Computed values

formula; symmetry; case; theory; remark; ¹⁷O principal hyperfine coupling constant (smallest in magnitude) [MHz]; ¹⁷O A-tensor eigenvalue of intermediate magnitude [MHz]; ¹⁷O principal hyperfine coupling constant (largest in magnitude) [MHz]; core contribution to the ¹⁷O Fermi contact term [MHz]
monoclinic ZrO2; P21/c; Co on Zr's site, charge +2, spin 5/2, about C1 symmetry, nucleus: O with 1 Co at 1.99 Å and 3 Zr at 2.22 to 2.67 Å, 1.99 Å from the atom with the most spin; HSE06; "a lower, rearranged state exists; the ground state is unsure"; -2.53; -5.36; -14.0; 2.53
monoclinic HfO2; P21/c; Rh on Hf's site, charge +2, spin 3/2, about C1 symmetry, nucleus: O with 1 Rh at 1.85 Å and 2 Hf at 2.25 to 2.45 Å, 1.85 Å from the atom with the most spin; HSE06; a lower, rearranged state exists; 11.8; -17.9; -37.9; 22.4
α-Al2O3; R-3c; C on Al's site next to Zr on Al's site, charge +1, spin 1/2, about C3 symmetry, nucleus: O with 4 Al at 1.84 to 2.00 Å, 3.86 Å from the atom with the most spin, mean of 3 alike; HSE06; this charge is never the stable one; -5.43; -5.45; -7.81; 0.42
ordered Hf0.5Zr0.5O2; Pc, #7; strontium–strontium complex (Sr_Hf–Sr_Hf), polar orthorhombic phase, Hf and Zr in alternate (001) planes, charge -1, spin 1/2, about C1 symmetry, nucleus: O with 1 O at 2.06 Å, 2 Hf at 2.16 to 2.28 Å and 2 Zr at 2.16 to 2.38 Å, 2.06 Å from the atom with the most spin; HSE06; this charge is never the stable one; -18.3; -18.5; -200; 51.8
MgO; -; nitrogen–titanium complex (N_O–Ti_Mg), charge +2, spin 1/2, about C2v symmetry, nucleus: O with 1 Ti at 1.98 Å and 5 Mg at 2.14 to 2.28 Å, 2.81 Å from the atom with the most spin, mean of 4 alike; HSE06; -; 0.84; 1.01; -10.1; 2.80
cubic Y2O3; Ia-3, #206; yttrium-site germanium (Ge_Y), charge 0, spin 1/2, on the Y site with 6 O at a mean 2.28 Å, about C3 symmetry, nucleus: O with 1 Ge at 1.89 Å and 3 Y at 2.35 to 2.46 Å, 1.89 Å from the atom with the most spin, mean of 3 alike; HSE06; this charge is never the stable one; -38.2; -38.4; -79.4; 10.5
HfSiO4; I4_1/amd, #141; lanthanum–silicon complex (La_Hf–Si_Hf), charge -2, spin 1/2, about C1 symmetry, nucleus: O with 1 Si at 1.60 Å and 1 Hf at 2.10 Å, 2.6 Å from the atom with the most spin; HSE06; -; -53.0; -53.1; -66.8; 2.65
beta-Ga2O3; C2/m, #12; gallium-site arsenic (As_Ga), charge +1, spin 1/2, on the Ga site with 4 O at a mean 1.84 Å, about Cs symmetry, nucleus: O with 1 As at 1.92 Å and 3 Ga at 2.04 to 2.08 Å, 1.92 Å from the atom with the most spin; HSE06; this charge is never the stable one; -133; -134; -254; 32.2